one-shot HSE06 on r2SCAN+rVV10 orbitals and geometries gives an isolated slab with 6 metal-atom layers built from bulk ferroelectric Pca21 ZrO2 in the (010) orientation (bulk P ∥ c, clean slab) (remark: not checked against measurements; the k-mesh can miss a band edge) an ionisation energy I (mean of top and bottom faces) of 8.12 eV, an electron affinity χ (two-surface average) of 2.85 eV and a calculated energy gap (counting any surface states) of 5.27 eV. one-shot HSE06 on r2SCAN+rVV10 orbitals and geometries gives a free-standing (110) film of 5 cation layers cut from tetragonal (P42/nmc) HfO2 (indexed on a 3.6 × 3.6 × 5.2 Å cell, bare, held to its symmetry) (remark: not checked against measurements; keeps its phase only while its symmetry is held; the k-mesh can miss a band edge) an ionisation energy I (mean of top and bottom faces) of 8.25 eV, an electron affinity χ (two-surface average) of 3.11 eV and a calculated energy gap (counting any surface states) of 5.14 eV. HSE06 on r2SCAN+rVV10 geometries gives an isolated slab with 6 metal-atom layers built from bulk ferroelectric Pca21 Hf0.5Zr0.5O2 in the (001) orientation (polar axis c, Hf and Zr in alternate planes, with 1 × (O replaced by N on the positive face and H⁺ added on the negative face) per 26 Å² cell) (remark: not checked against measurements; sensitive to the arrangement of H; the k-mesh can miss a band edge) an ionization energy at the positive polar face of 8.10 eV, an ionization potential of the negatively polarized surface of 6.45 eV, a depth of the conduction band minimum below the vacuum level of the positive polar face of 3.63 eV, an electron affinity E_vac − EC on the side with negative bound polarization charge of 1.98 eV and a calculated energy gap (counting any surface states) of 4.47 eV.